LDA gives Ge7C (space group P-43m) a heat of formation of 0.31 eV/atom. SevenNet-0 (machine-learned potential) predicts that a neutral nitrogen vacancy (V(N)) (site 4 of 8) in ordered Sn1.5Ge0.5SiN4 (space group No. 6) (28-atom cell, from the pure elements) has an E_f of 0.95 eV. PBE gives Al4 B1 Sb5(1 0 0) (space group No. 44) (4.2 Å film) an ionization energy of 5.10 eV. As measured, bulk SiO2 (phase not stated) has a band gap of 9.0 eV (300 K). HSE06@PBE gives silica(1 1 0) (space group No. 82) (12.5 Å film) a calculated electronic band gap of 5.54 eV. PBEsol gives the (110) surface of Hf2CN (space group P4/mmm) (9.1 Å film) a γ_surf of 1.78 J m⁻². PET-MAD-S 1.6 (machine-learned potential) gives ordered MgAl0.5In0.5 (space group No. 10) a ΘD (elastic) of 310.4 K. MACE-MPA-0 (machine-learned potential) predicts that Si3Ge5 (space group Cm) has an average volume per atom of 23.1 Å³/atom. LDA gives an arsenic-on-sulfur substitution (As(S)) (next to 3 V) in Mo1 S4 V1 (space group No. 187) (1 in 16) a mean density of states in a window of roughly ±0.4 eV centred on EF of 0.463 states/eV per atom, a spin polarization near the Fermi level of -0.46 %, a M_tot per cell of 0.190 μ_B and a largest single-site spin moment (m_max) of 0.043 μ_B. optB88-vdW predicts that skutterudite LaOs4As12 has a mean density of states in a window of roughly ±0.4 eV centred on EF of 0.297 states/eV per atom. PW91 predicts that ordered Cd0.5Zn0.5Te(11-20) (space group No. 160) (9.0 Å film) has an EA of 3.80 eV. PBE+D3(BJ) gives W4S5Se3 (space group P1) a lattice constant a of 3.201 Å, a unit-cell edge length b of 5.533 Å and a c-axis lattice parameter of 12.82 Å. WC predicts that ordered AlSb0.75As0.25 (space group No. 215) has a calculated electronic band gap of 0.68 eV.